First-principles data

compound, system, method, remark, result
Ta(NtBu)(NEt2)3 adsorbed on β-Si3N4(0001) with 6.0 NH2 and 6.0 NH per nm², "molecular adsorption, coverage 0.67 nm⁻²", RPBE-D3//r²SCAN+rVV10, not checked against measurements, E_ads (negative for stable adsorption) -1.01 eV
"Al(CH3)3(ads) on RuAl(100) (Al-term., 2.8 CH3/nm² preadsorbed)", lateral cell area: 1.07 nm², RPBE//rev-vdW-DF2, the same calculation in rev-vdW-DF2 missed its lab check on clean surfaces, adsorption energy (negative values indicate binding) -0.40 eV; adsorption energy relative to that on the clean surface (positive = destabilized) 0.15 eV
"HF adsorbate on the (110) face of fluorinated rutile GeO2, 5.6 terminal F/nm² and 5.6 bridging F/nm²", "molecular adsorption, coverage 0.93 nm⁻²", rev-vdW-DF2//r²SCAN+rVV10, not checked against measurements; depends on the slab's thickness, E_ads (negative for stable adsorption) -0.26 eV
GaMe3 adsorbed on amorphous SiO2 with 4.1 OH per nm², "molecular adsorption, coverage 0.69 nm⁻²", rev-vdW-DF2//r²SCAN+rVV10, "the same calculation in r2SCAN+rVV10 missed its lab check; one small patch, and a learned potential made the glass; the surface is metastable, as it has a lower form", E_ads (negative for stable adsorption) -0.57 eV
"HfCp(NMe2)3 adsorbed on bare Si0.5Ge0.5(100), with buckled dimers (p(2×2))", "coverage 0.82 per nm², intact", r²SCAN+rVV10, "this method missed its lab check; partly dissociated, with a bond stretched by over 18%; one random arrangement of the alloy; at best metastable, as a reacted form is lower in r2SCAN+rVV10", E_ads (negative for stable adsorption) -2.23 eV
"acetic acid adsorbed on hydroxylated β-Ga2O3(010), with 5.8 terminal OH and 5.8 bridging OH per nm²", "molecular adsorption, coverage 0.73 nm⁻²", rev-vdW-DF2//r²SCAN+rVV10, not checked against measurements, E_ads (negative for stable adsorption) -1.25 eV
O-precovered Ru(0001) (9.8 O per nm²) with adsorbed O3, lateral cell area: 1.02 nm², r²SCAN+rVV10//rev-vdW-DF2, the same calculation in rev-vdW-DF2 missed its lab check on clean surfaces; an adsorbed state may be short-lived; it may split as it lands, adsorption energy (negative values indicate binding) -3.03 eV
"tricarbonyl(2,3-dimethylbutadiene)ruthenium adsorbed on bare β-Mo2N(001)", "coverage 0.69 per nm², intact", vdW-DF2, "the same calculation in r2SCAN+rVV10 missed its lab check; partly dissociated, with a bond stretched by over 18%; the surface is metastable, as it has a lower form", E_ads (negative for stable adsorption) -1.74 eV
"1,2,4-triazole adsorbed on Mo(110), with half a layer of O in threefold hollows (2×1)", "molecular adsorption, coverage 0.89 nm⁻²", r²SCAN+rVV10, not checked against measurements, E_ads (negative for stable adsorption) -1.38 eV
H2Se on clean Ge(100)-p(2×2) with buckled dimers, "molecular adsorption, coverage 0.78 nm⁻²", RPBE-D3//r²SCAN+rVV10, "the same calculation in r2SCAN+rVV10 missed its lab check; at best metastable, as a reacted form is lower in r2SCAN+rVV10", E_ads (negative for stable adsorption) -0.71 eV
H adatom on clean In0.5Ga0.5As(110), at an adsorbate coverage of 0.69 per square nanometre, HSE06-D3//r²SCAN+rVV10, the same calculation in r2SCAN+rVV10 missed its lab check; the alloy is an ordered stand-in, E_ads (negative for stable adsorption) -1.77 eV; adsorption energy with respect to 1/2 H2(g) 0.50 eV
CH2CCHCCH adsorbed on Al/Rh-terminated RhAl(110), -, RPBE//rev-vdW-DF2, the same calculation in rev-vdW-DF2 missed its lab check, adsorption energy (negative values indicate binding) -1.88 eV; formation energy relative to CH4(g) and H2(g) 7.76 eV
"SiMeCl3 adsorbed on Ir(111), with a quarter layer of O in fcc hollows (2×2)", "molecular adsorption, coverage 0.98 nm⁻²", rev-vdW-DF2, "not checked against measurements; at best metastable, as a reacted form is lower in r2SCAN+rVV10", E_ads (negative for stable adsorption) -0.59 eV
GeCl4 precursor or reactant on a fluorinated monoclinic HfO2(-111) surface with 18.3 fluorine atoms per nm², "molecular adsorption, coverage 0.76 nm⁻²", ωB97M-V//r²SCAN+rVV10, "not checked against measurements; the surface is metastable, as it has a lower form", E_ads (negative for stable adsorption) -0.53 eV
"N2H4/hydroxylated bixbyite Y2O3(111), bridging OH density 3.1 nm⁻²", "molecular adsorption, coverage 0.52 nm⁻²", HSE06-D3//r²SCAN+rVV10, not checked against measurements, E_ads (negative for stable adsorption) -1.30 eV
Cl* on Co/Si-terminated CoSi(100), -, optB88-vdW//rev-vdW-DF2, the same calculation in rev-vdW-DF2 missed its lab check, adsorption energy (negative values indicate binding) -3.41 eV; formation energy relative to HCl(g) and H2(g) -1.21 eV
CH3CH(CH3)NCCH2 on Ni/Si-terminated NiSi(111), -, r²SCAN+rVV10//rev-vdW-DF2, the same calculation in rev-vdW-DF2 missed its lab check, "adsorption energy (negative values indicate binding) -3.00 eV; E_form (ref. CH4(g), NH3(g), H2(g)) 3.89 eV"
"TiCl4 adsorbate on the (110) face of fluorinated rutile TiO2, 5.2 terminal F/nm² and 5.2 bridging F/nm²", "molecular adsorption, coverage 0.87 nm⁻²", RPA+rSE@PBEsol//r²SCAN+rVV10, "not checked against measurements; depends on the slab's thickness; the surface is metastable, as it has a lower form", E_ads (negative for stable adsorption) -0.41 eV
"GaMe3 adsorbed on Si(100)-(2×1), with one NH2 and one H on each dimer, and every NH2 on the same side of the row", "molecular adsorption, coverage 0.85 nm⁻²", rev-vdW-DF2//r²SCAN+rVV10, not checked against measurements, E_ads (negative for stable adsorption) -0.86 eV
MoCl5 on clean CoSi2(111) with a Si-Co-Si trilayer termination, "molecular adsorption, coverage 0.91 nm⁻²", rev-vdW-DF2, "not checked against measurements; at best metastable, as a reacted form is lower in r2SCAN+rVV10", E_ads (negative for stable adsorption) -2.66 eV
CoCp(CO)2 adsorbed on bare Ti(0001), "molecular adsorption, coverage 0.84 nm⁻²", vdW-DF2, "the same calculation in r2SCAN+rVV10 missed its lab check; partly dissociated, with a bond stretched by over 18%", E_ads (negative for stable adsorption) -5.56 eV
Si(OEt)4 adsorbed on bare Rh(111), "molecular adsorption, coverage 1.01 nm⁻²", vdW-DF2, the same calculation in r2SCAN+rVV10 missed its lab check, E_ads (negative for stable adsorption) -1.05 eV
H2S adsorbate on 4H-SiC(0001) with a complete Si–H termination layer, "molecular adsorption, coverage 1.02 nm⁻²", RPBE-D3//r²SCAN+rVV10, not checked against measurements, E_ads (negative for stable adsorption) -0.15 eV
SiH2Cl2 on Si-terminated C54-TiSi2(111), -, r²SCAN+rVV10//rev-vdW-DF2, "the same calculation in rev-vdW-DF2 missed its lab check; some starts fell apart, so it may be short-lived", "adsorption energy (negative values indicate binding) -0.47 eV; E_form (ref. HCl(g), SiH4(g), H2(g)) -2.13 eV"
"(benzene)(1,3-cyclohexadiene)ruthenium adsorbed on bare θ-TaN(0001), ending in Ta", "molecular adsorption, coverage 1.12 nm⁻²", vdW-DF2, "the same calculation in r2SCAN+rVV10 missed its lab check; partly dissociated, with a bond stretched by over 18%; the surface is metastable, as it has a lower form", E_ads (negative for stable adsorption) -2.33 eV
SiH4 adsorbed on the clean GaP(110) surface, "molecular adsorption, coverage 0.80 nm⁻²", ωB97M-V//r²SCAN+rVV10, the same calculation in r2SCAN+rVV10 missed its lab check, E_ads (negative for stable adsorption) -0.41 eV
COS(ads) on clean Cu(111), "molecular adsorption, coverage 1.14 nm⁻²", r²SCAN+rVV10, "this method missed its lab check; at best metastable, as a reacted form is lower in r2SCAN+rVV10", E_ads (negative for stable adsorption) -0.39 eV
CHF3 on a hydroxylated hexagonal La2O3(0001) slab with 10.0 surface OH per nm², "molecular adsorption, coverage 0.83 nm⁻²", RPBE-D3//r²SCAN+rVV10, "not checked against measurements; one of several forms of this termination; the surface is metastable, as it has a lower form", E_ads (negative for stable adsorption) -0.32 eV
SiCl4 on clean amorphous InGaZnO4, "molecular adsorption, coverage 0.86 nm⁻²", HSE06-D3//r²SCAN+rVV10, "not checked against measurements; one small patch, and a learned potential made the glass; at best metastable, as a reacted form is lower in r2SCAN+rVV10", E_ads (negative for stable adsorption) -1.50 eV
OH(ads) on clean W(110), "molecular adsorption, coverage 0.88 nm⁻²", vdW-DF2, the same calculation in r2SCAN+rVV10 missed its lab check, E_ads (negative for stable adsorption) -3.94 eV
SiF4 adsorbed on the clean InP(110) surface, "molecular adsorption, coverage 0.68 nm⁻²", r²SCAN+rVV10, this method missed its lab check, E_ads (negative for stable adsorption) -0.47 eV
COS adsorbed on TiN(111) terminated by a NH monolayer that continues the N sublattice, "molecular adsorption, coverage 1.08 nm⁻²", rev-vdW-DF2, "not checked against measurements; an idealized termination; at best metastable, as a reacted form is lower in r2SCAN+rVV10", E_ads (negative for stable adsorption) -0.21 eV